DFT results

one-shot HSE06 on r2SCAN+rVV10 orbitals and geometries run on slab model of the orthorhombic Pca21 ZrO₂ (111) surface (free-standing, 5 cation layers), polar c axis, +3% in-plane biaxial strain, unpassivated (remark: this method missed its lab check; the k-mesh can miss a band edge) finished: IP (bulk VBM, P⁺ surface) = 7.54 eV, ionization energy (IE) from the bulk VBM at the face with negative polarization charge = 7.91 eV